We ran r²SCAN on monoclinic AlAuS₂ in C2/c (ε_biax = +1.5% in the (001) plane) and found that its maximum first-shell bond length around aluminum is 2.526 Å and its (001) out-of-plane strain is -1.495 %.
We ran PBEsol on tetragonal MgBa₂S₂Br₂ in I4/mmm and found that its Debye temperature Θ_D from the average sound velocity is 226.8 K.
When tetragonal Al₃AsSb₂ in I4̄m2 (uniaxial strain ε = +1.5% along [001]) is calculated with RS-DDH, the calculated band-gap energy is 1.42 eV.
We ran HSE06 on trigonal Zr₂N in P3̄1m (at the lattice parameters of Zr₂O) and found that its calculated band-gap energy is 0.00 eV.
We ran LAK on trigonal AlInAg₂O₄ in P3̄m1 and found that its calculated min. direct gap is 2.266 eV.
We ran HSE06 on cubic InAgCuCa in F4̄3m and found that its electronic DOS in a window of about ±0.2 eV centered on the Fermi energy is 0.384 states/eV per atom, its average v_F is 9.141 10⁵ m/s, its VRH shear modulus G is 14.50 GPa, its E_Hill is 40.09 GPa, its c11 is 77.93 GPa and its c12 is 46.54 GPa.
When orthorhombic Cd₂Hg₂SeTe₃ in Amm2 is calculated with TASK, the direction-averaged hole mass m_h (harmonic mean) is 0.144 mₑ.
When triclinic BiMgSbF₁₂ in P1 (+3% (001) biaxial strain, out-of-plane dimension fixed) is calculated with r2SCAN+D3(BJ), the wavenumber of the lowest-lying optical phonon at the Brillouin zone centre (negative if imaginary) is 67.54 cm-1.
We ran PBEsol on tetragonal GaAu₃Ba in I4mm and found that its B_0 is 78 GPa.
When tetragonal CuWNbTa in P4mm is calculated with r²SCAN, the phonon-induced electrical resistivity parallel to the basal plane at 300 K is 33.96 μΩ-cm, the phonon-limited resistivity along the c axis at 300 K is 29.83 μΩ-cm, the electron-phonon coupling strength λ is 0.713 and the electronic MFP λ_e (T = 300 K) is 3.566 nm.
When InTi2C in R3m is calculated with r²SCAN, the electronic DOS in a window of about ±0.2 eV centered on the Fermi energy is 0.295 states/eV per atom and the average v_F is 4.630 10⁵ m/s.
We ran HSE06 on cubic CrTa in Pm3̄m (remark: doubtful: it includes the strain energy of another functional's geometry) and found that its E_f is 0.47 eV/atom.